Computed values

monoclinic (P21/c) HfO2 with Sr on 6.25% of the cation sites and compensating vacancies on 3.12% of the O sites, clamped to the polar phase's (001) plane at -2% biaxial strain, in its own lowest orientation, one quasi-random Hf30Sr2O62 cell by GGA-PBEsol (remark: not checked against measurements) → energy relative to the polar Pca21 film -6.0 meV per formula unit
tetragonal (P42/nmc) Hf0.5Zr0.5O2, clamped to the polar phase's (011) plane at 0% biaxial strain, in its own lowest orientation, one quasi-random Hf16Zr16O64 cell by HSE06 on r²SCAN+rVV10 geometries (remark: the same calculation in r2SCAN+rVV10 missed its lab check) → energy relative to the polar Pca21 film 57.9 meV per formula unit
antipolar o-HfO₂ (Pbca) with 3.12% Mg cation substitution compensated by 1.56% vacancies on the O sublattice, epitaxially strained to the (001) plane of the polar phase at +2% biaxial strain, in its own lowest-energy orientation, single Hf₃₁MgO₆₃ SQS by r²SCAN+rVV10 (remark: not checked against measurements) → energy relative to the polar Pca21 film -27.1 meV per formula unit
Pbcn-phase HfO₂ with Ti substituting 12.5% of the cations, epitaxially strained to the (001) plane of the polar phase at 0% biaxial strain, in its own lowest-energy orientation, single Hf₂₈Ti₄O₆₄ SQS by r²SCAN (remark: not checked against measurements) → energy relative to the polar Pca21 film 10.1 meV per formula unit
t-Hf₀.₅Zr₀.₅O₂:Er (P42/nmc) with 6.25% Er on the cation sublattice and 1.56% charge-compensating V_O on the O sublattice, epitaxially strained to the (001) plane of the polar phase at +2% biaxial strain, in its own lowest-energy orientation, single Hf₁₅Zr₁₅Er₂O₆₃ SQS by HSE06 on r²SCAN+rVV10 geometries (remark: the same calculation in r2SCAN+rVV10 missed its lab check; the tetragonal cell is distorted, and is tetragonal only on average) → energy relative to the polar Pca21 film -40.9 meV per formula unit
antipolar orthorhombic (Pbca) Hf₀.₅Zr₀.₅O₂ co-doped with 6.25 cat.% La and 6.25 cat.% Ta, epitaxially strained to the (001) plane of the polar phase at -2% biaxial strain, in its own lowest-energy orientation, single Hf₁₄Zr₁₄La₂Ta₂O₆₄ SQS by r²SCAN (remark: not checked against measurements) → energy relative to the polar Pca21 film -38.7 meV per formula unit
antipolar orthorhombic (Pbca) Hf0.5Zr0.5O2 with Be on 3.12% of the cation sites and compensating vacancies on 1.56% of the O sites, clamped to the polar phase's (001) plane at +2% biaxial strain, in its own lowest orientation, one quasi-random Zr16Hf15BeO63 cell by r²SCAN (remark: not checked against measurements) → energy relative to the polar Pca21 film -15.5 meV per formula unit
tetragonal (P42/nmc) HfO2 with Ca on 6.25% of the cation sites and compensating vacancies on 3.12% of the O sites, clamped to the polar phase's (001) plane at 0% biaxial strain, in its own lowest orientation, one quasi-random Hf30Ca2O62 cell by HSE06 on r²SCAN+rVV10 geometries (remark: the same calculation in r2SCAN+rVV10 missed its lab check; the tetragonal cell is distorted, and is tetragonal only on average) → energy relative to the polar Pca21 film -0.2 meV per formula unit